| compound | symmetry | system | theory | remark | result | measured |
|---|---|---|---|---|---|---|
| InScO3 | R-3 | - | PBEsol0 | - | theoretical direct gap Eg,dir 5.685 eV | - |
| AlTiC2 | P4/mmm | - | r2SCAN | - | heat of formation -0.21 eV/atom | - |
| ordered Cd0.5Zn0.5Se | P-4m2 | - | PBE | doubtful | average high-frequency dielectric constant 7.979; direction-averaged n(0) 2.825 | - |
| AlGa2Y2N5 | R-3m | - | PBEsol | - | heat of formation -0.95 eV/atom | - |
| AgCd | Pm-3m | with the lattice vectors of MgAg | vdW-DF-C09 | - | bulk modulus K 115 GPa | - |
| rock-salt HfC | Fm-3m | - | PBEsol | - | ρ 12.85 g cm⁻³; mean nearest-neighbor separation 2.309 Å; unit-cell parameter a 4.618 Å; mean bond length between the Hf site and its 6 nearest neighbours 2.309 Å | density 12.6 g/cm³ (theoretical density), a = 4.648 Å (B1) |
| VTi4C2N3 | R3m | - | PBEsol | - | volume 9.3 Å³ per atom | - |
| ordered Cd0.25Zn0.75Se0.5Te0.5 | Pm | at a pressure of 1 GPa | r2SCAN | - | volume 26.5 Å³ per atom | - |